Simulation summary

Formula	Symmetry	System	Theory	Result	lab value
hcp Cd	P63/mmc	no spin	r²SCAN	ΔE<sub>f</sub> 0.00 eV/atom	Cd (α): formation enthalpy = -0.14 kcal/mol (298 K, relative to gamma Cd)
YWN<sub>3</sub>	C2/c, #15	-	r²SCAN	calculated smallest direct gap 2.85 eV	-